Calculations on TeCl (space group #166) with DFT-HSE06 yield a calculated band gap of 1.4 eV.
With DFT-HSE06, we obtain for Ba3Ag2Te6 (space group Imm2) a calculated band gap of 0.9 eV.
With r2SCAN+rVV10, we obtain for the potassium magnesium phosphide KMgP (space group #129) a calculated band gap of 2.3 eV.
Calculations on CdGeTe2 (space group #166) with HSE06+D3 yield a calculated band gap of 0.0 eV.
Calculations on Ca3AsH3 (space group Pm-3m) with G0W0 with spin-orbit coupling yield a calculated band gap of 4.3 eV.
Calculations on NaLi3Zr2N4 (space group P3m1) with DFT-HSE06 yield a calculated band gap of 1.8 eV.
Calculations on Bi2ZrB2O8 (space group #166) with DFT-HSE06 yield a calculated band gap of 4.3 eV.
With G0W0 with spin-orbit coupling, we obtain for LiSbP2Se6 (space group #163) a calculated band gap of 2.1 eV.